the filling of voids (a learned potential's choice of filling) predicts that Ba3FeSbO7 (space group I4mm) has a moles of Li atoms taken up per mole of host formula units of 1.